Calculated properties

B3LYP-D4/C-PCM gives the second transition state in the aqueous cleavage of the Ge-O bond of Ge(OH)3-OSiH3 (a cluster model of SiGe's oxide) by OH⁻ (2 further explicit waters, etchant at 1 mol/L, associative path; at this point: Ge-O breaks) a length of the Ge–O bond to the leaving group of 2.599 Å and a magnitude of the imaginary frequency ν‡ of 70 cm-1. HSE06 predicts that Cl interstitial in amorphous In₂O₃ (at a site where it rests at charge -1 as a chloride ion, with Cl bonded to In at 2.46 Å, In at 2.93 Å, Fermi level at the conduction band minimum, against ½Cl2) (remark: a learned potential made the glass; not checked against measurements; one site in one model; includes a lasting rearrangement of the glass) has a formation energy at charge -1 of -0.02 eV. PBEsol on r2SCAN geometries gives yttrium interstitial in amorphous hydrogenated silicon, 10 at.% hydrogen (charge +1, Fermi level at mid-gap, mean over cells' lowest sites) (remark: not checked against measurements; a learned potential made the glass; the glass settled further in some cells) a solution energy relative to bulk Y of -1.36 eV and a solution energy relative to a free yttrium atom of -5.97 eV. r²SCAN predicts that the complex of substitutional Ti_Mo with off-centre F_Mo in Mo (Im3̄m) (108-site supercell, 2.07 Å apart, on lattice sites 2.73 Å apart, sharing 1 host neighbour, F beside 3 Mo) has a shortest F-Mo interatomic distance of 2.19 Å and a F off-site displacement of 1.09 Å. r2SCAN + T-matrix gives a Mn_Mg center in B1 MgO (neutral, 5 unpaired electrons) (remark: not checked against measurements; leaves out scattering by the defect's spin or reorientation) a lowest phonon scattering resonance frequency (sharp or broad) from phase-shift analysis of 6.2 THz. r²SCAN predicts that interstitial Si in 3C-SiC (F-43m) (net spin 1 μB at charge +3 and 2 μB at charge +2) (remark: the spin is unsure; depends on the cell's size; from an extrapolated curve; such barriers missed their lab check, and real ones can be far lower) has a classical barrier for electron capture at charge state +3 (configuration-coordinate diagram) of 0.29 eV and a classical hole trapping barrier from configuration-coordinate potential energy curves, defect charge +2 before capture of 2.41 eV. r²SCAN gives the nearest metal to an H on metal at an O vacancy holding one H (charge -1; with two electrons trapped on metals) in a-InGaZnO (In:Ga:Zn = 4:1:1) (remark: such values missed their lab check, which had only other elements; a learned potential made the glass; most sites may ionize in a larger cell; some sites aren't minima in HSE06; some sites include a lasting rearrangement of the glass; most sites are probably less stable than at charge +1) an unsigned ¹¹⁵In QCC (C_Q), avg. of 13 In sites of 271 MHz, a magnitude of the ¹¹⁵In NQCC C_Q, lowest of 13 In-occupied sites of 89 MHz, a ¹¹⁵In C_Q magnitude (max. of 13 In sites) of 456 MHz, a ¹¹⁵In C_Q magnitude std. dev. (1σ, 13 In sites) of 116 MHz, a mean abs(C_Q) of ¹¹⁵In over 4 sites coordinated by 4 O and 1 H of 298 MHz and a mean abs(C_Q) of ¹¹⁵In over 8 sites coordinated by 5 O and 1 H of 243 MHz. r2SCAN on r2SCAN+rVV10 geometries gives the reaction S-S + H2 → S-H + H-S of one molecule with one S-S bond in amorphous GeS2 (lowest found in a search over such bonds) (remark: the same calculation in r2SCAN+rVV10 missed its lab check on reaction energies; a learned potential made the glass) a product-state energy with the free molecule plus empty glass as the zero of energy (negative = more stable) of -1.12 eV. r2SCAN on r2SCAN+rVV10 geometries gives a Pt atom (in C8H13Pt; bonded to 7 C) of the adsorbed product of the step Pt(MeCp)Me3 → Pt(MeCp)Me2* + Me* on adsorbate-free Rh (111) facet (coverage 1.01 per nm²) (remark: the product may have lower forms; a charge-transfer final state, so the main line may lie higher) a q_Bader(Pt) with the core hole (hole charge included) of 0.35 e, a site-resolved Pt spin moment after core-hole creation of 0.00 μB and an adsorbate's uptake of Bader electrons in response to core ionisation (overstates the charge transfer) of 0.99. r²SCAN predicts that ordered Zn-for-Cu substitution (1 per 16 Cu sites) in Cu (Fm3̄m) (neutral Cu15Zn cell of symmetry Im-3m) (remark: good to about 1 Å³) has a volume change per Zn atom relative to the pure host of 1.9 Å3. HSE06 predicts that a Cr_Ga center in ordered Ga₀.₅Al₀.₅Sb (P4̄m2) (an ordered alloy) (remark: spin-orbit coupling matters here, and is left out; less sure for a partly filled d or f shell; this method missed its lab check) has an acceptor level (−/0) above E_v of 0.36 eV and an acceptor level (−/0) below E_c of 0.73 eV. r2SCAN+rVV10 predicts that a 5-atom Mg cluster on β-Si3N4(10-10) with 4.5 NH2 and 4.5 NH per nm² (lowest form found, unreacted with the surface) (remark: this method missed its lab check; may include a change of the surface itself) has a reaction energy for cluster(N) → cluster(N−1) + isolated adatom, all adsorbed of 0.58 eV. r2SCAN molecular dynamics predicts that a struck Si lattice atom in SiO₂ (α-quartz structure, bonded to 4 O, 180-atom cell at 0 K, kicked along [0.27 -1 0.73 -0.64], 49° from pointing at a bonded neighbour, on a line that passes 1.2 Å from the O atom 3.3 Å ahead) (remark: not checked against measurements) has a stored defect energy after relaxation (35.7 eV PKA) of 5.18 eV, a stored defect energy after relaxation (42.8 eV PKA) of 5.90 eV, a stored defect energy after relaxation (51.4 eV PKA) of 6.07 eV, a stored defect energy after relaxation (56.3 eV PKA) of 18.81 eV and a stored defect energy after relaxation (61.6 eV PKA) of 18.42 eV. r2SCAN molecular dynamics predicts that the recoil ejection of S from the surface of bare zinc-blende ZnS(110) (kick along the outward normal to the S atom, which has 4 S-Zn bonds to the surface and lies 2.05 Å below the highest atom, 1.22 nm² cell at 0 K, one trajectory after a recoil of 10.14 eV) has a restoring force on the sulfur atom at t = 72.05 fs of 0.55 eV/Å, a restoring force on the sulfur atom at t = 85.91 fs of 0.46 eV/Å, a restoring force on the sulfur atom at t = 103.64 fs of 0.44 eV/Å, a restoring force on the sulfur atom at t = 122.66 fs of 0.40 eV/Å, a restoring force on the sulfur atom at t = 139.52 fs of 0.31 eV/Å and a restoring force on the sulfur atom at t = 160.83 fs of 0.24 eV/Å. LDA on r2SCAN+rVV10 geometries gives (0001)-oriented wurtzite AlN between short-circuited titanium-terminated TiN(111) electrodes (8 cation planes thick, rock-salt TiN strained to fit the film, abrupt single-domain model, with 2/3 N added for each outermost cation at its top interface, polarized away from the top interface) (remark: not checked against measurements; an electrode reconstructed; sensitive to spin in the reference capacitor) an electron barrier shift ΔΦ_e at the upper interface (nonstoichiometric minus stoichiometric) of 0.85 eV. PBEsol ΔSCF on r2SCAN+rVV10 geometries predicts that an N atom (in C9H17N2Zr; bonded to 2 C and Zr; one of 2 alike) of reacted ZrCp(NMe2)3 (split into C9H17FN2Zr (with F from the slab, on F) and C2H6N (on Si)) on F-covered Si(100)-p(2×1) with all dimers doubly occupied (one F per dimer Si) (coverage 0.85 per nm²) (remark: not checked against measurements; other products may be lower) has a ΔE_B(N 1s) referenced to the mean of 3 N atoms bonded to 2 C and Zr in gas-phase CpZr(NMe2)3 of 0.37 eV. ωB97M-V//ωB97X-D3(BJ) gives the gas-phase dissociative electron attachment e⁻ + Mn(CF3)(CO)5 → Mn(CF3)(CO)4⁻ + CO (remark: not checked against measurements) a reaction threshold energy from thermochemistry at 0 K of -0.90 eV. PBEsol gives the band of the symmetric Ga-C stretch of CH3 bonded to Ga (one mode per cell) at the reacting site after the step GaMe3 → GaMe2* + Me* on bare (111)-oriented Ir (1.0 nm² cell) (remark: such values missed their lab check in r2SCAN+rVV10; the product may have lower forms) a harmonic frequency ω of 500 cm-1. RPBE on rescaled r2SCAN geometries gives one additional B atom incorporated in an amorphous Ru₅₀Ta₅₀ matrix (mean over cells, without zero-point energy) (remark: not checked against measurements; a learned potential made the glass) a solution energy at the most stable site per atom, relative to α-rhombohedral B of -1.23 eV. r2SCAN-D4//ωB97X-D3(BJ) gives the gas-phase ligand exchange PtH2(MeCp)(CH3) + AlH3 → PtH3(MeCp) + AlH2(CH3) (remark: not checked against measurements; part of the path wasn't followed, so the barrier may be higher) a H(TS) − ΣH(isolated starting reactants) at 298 K for step 1 of 2 on the singlet path of 9.2 kJ mol⁻¹. HSE06 gives an O vacancy near the interface of orthorhombic HfO₂(100) on amorphous Al₂O₃ (0.1 Å into the orthorhombic HfO2 from interface 2, at a site bonded to 1 Al + 2 Hf) (remark: one site in one model) a spin-only total magnetic moment of the supercell, charge state 0 of 0.00 μB and a d_min(Al-Hf) across the vacancy, q = 0 of 3.08 Å. r2SCAN on r2SCAN+rVV10 geometries gives a freestanding ZrO₂ membrane with (100) faces and 6 cation layers, derived from the antipolar orthorhombic Pbca polymorph (indexed on a 10.1 × 5.3 × 5.1 Å cell, with 2 × (O replaced by NH) on each face per 27 Å² cell) (remark: not checked against measurements; the bare film is only metastable) a surface functionalization energy per O replaced by NH (from the bare film, reactant NH₃, byproduct H₂O, negative if downhill) of 0.953 eV. HSE06 on r2SCAN geometries gives a Zn atom (with a share of the trapped electrons; neighbours O at 1.94 and 1.98 Å; nearest metal Zn at 2.43 Å; 3.74 Å from the defect) at an O vacancy holding one H (charge -1; as H on metal; the missing O was bonded to 2 Ga and 2 Zn; nearest metals Ga at 1.8 Å, Zn at 2.2 Å, Ga at 2.4 Å, Zn at 3.3 Å and Ga at 3.6 Å) in a-InGaZnO (In:Ga:Zn = 1:3:2) (remark: such values missed their lab check; a learned potential made the glass; metals trap two of the electrons, and in HSE06 such forms are almost never as stable as charge +1) an electric quadrupole interaction constant C_Q(⁶⁷Zn) of 44.7 MHz and a quadrupolar asymmetry parameter η_Q of 0.31. rev-vdW-DF2 predicts that an ordered monolayer of the carboxylic acid C7HF5O2 (R-COOH → RCOO* + H*, R = pentafluorophenyl, H* on a surface anion) on pristine GaN(101̄0) (3.04 molecules per nm², 1 per cell) (remark: not checked against measurements) has a grafting energy per molecule from the vapour onto the ungrafted surface (favourable when negative) of -3.78 eV and a ΔE_rxn per unit area (vs uncoated surface + gas, negative if exothermic) of -11.5 eV/nm².